GGA-PBEsol run on ordered Ga0.8Al0.2 (C2/m) finished: N(E) within ~0.2 eV of EF = 0.395 states/eV per atom, ħω_p (directional average) = 11.51 eV, mean ρ0 × λ over crystal directions = 5.726 10⁻¹⁶ Ω m²
HSE run on Al4BNP4 (R3m) finished: computed minimum direct band gap = 1.242 eV, reciprocal of the direction-averaged inverse hole effective mass = 0.415 m_e
rigid-ion Morse (force field) run on SrMg2O3 (Immm) finished: V/N = 12 Å³ per atom
r²SCAN run on AgTlS2 (P-4m2) finished: V/N = 26 Å³ per atom
r²SCAN run on MgZn7S4Se4 (P3m1) finished: V/N = 22 Å³ per atom
GGA-PBEsol run on Rb2ZnGeSe4 (I-42m) finished: elastic-constant Debye temperature TD = 182.9 K
SevenNet-l3i5 (machine-learned potential) run on Mn2W (C2/m) finished: B0 = 268 GPa
r²SCAN run on Ba2ZnTeO6 (Fm-3m) finished: ΔHf = -2.2 eV/atom
r2SCAN+D3(BJ)-ATM+SOC run on Ti4ZnInO2 (P-6m2) finished: V/N = 13 Å³ per atom
GGA-PBEsol run on Cu2Ga2TeS3 (C2) (remark: doubtful) finished: low-frequency dielectric constant = 13
LDA run on Ga2SbSe4 (I4/m) finished: N(E) within ~0.4 eV of EF = 0.387 states/eV per atom
HSE run on K2NiF4-type Rb2MgF4 (I4/mmm), +2% uniaxial strain along [100] finished: lattice parameter c = 13.83 Å, ρ = 3.851 g/cc, mean NN distance = 2.263 Å, shortest Mg–neighbor distance in the first coordination shell = 1.990 Å, longest center-to-vertex distance in the Mg coordination polyhedron = 2.082 Å, average transverse strain = -0.513 %; vs observed: unstrained Rb2MgF4 (K2NiF4 type, I4/mmm): a = 4.055, c = 13.79 Å
HSE run on PdB (P-3m1) finished: N(E) within ~0.2 eV of EF = 0.069 states/eV per atom
mBJ run on Ga2AlPAs2 (P3m1), +1.5% biaxial strain in (0001), no Poisson relaxation finished: computed minimum direct band gap = 1.820 eV
DD-PBE0 run on CdZn5O6 (P3m1) finished: computed minimum direct band gap = 1.931 eV
LDA run on PdCd2 (P-3m1) finished: N(E) within ~0.2 eV of EF = 0.368 states/eV per atom, ⟨vF⟩ = 8.339 10⁵ m/s, arithmetic mean of the Voigt and Reuss shear moduli = 20.43 GPa, E_Hill = 57.65 GPa, elastic tensor component C11 = 127.0 GPa, elastic tensor component C12 = 94.30 GPa
N12 run on Na2Be2PAs (P-6m2) finished: computed minimum direct band gap = 1.464 eV
GGA-PBEsol run on Zr6PtSi2 (P-62m) finished: B0 = 136 GPa
GGA-PBEsol run on GaN, under biaxial strain of +1% in the (10-10) plane finished: low-frequency dielectric constant = 11; vs observed: unstrained GaN (P63mc): static permittivity = 8.9 (300 K)
rVV10+SOC run on Sc6AlGaN2 (Fm-3m) finished: N(E) within ~0.2 eV of EF = 0.486 states/eV per atom
HSE run on VTaGe4 (C2/m) finished: V/N = 15 Å³ per atom
mBEEF run on Cu3BiTe4 (I4/mmm) (remark: doubtful: it includes the strain energy of another functional's geometry) finished: ΔHf = 0.1 eV/atom
HSE run on MgGe2O5 (Cmcm) finished: V/N = 11 Å³ per atom
r2SCAN+rVV10 run on ZrTi3S7Se (P3m1), at the lattice parameters of ZrSn3S7Se finished: min. optical phonon freq. at Γ (imag. as negative) = -63.31 cm-1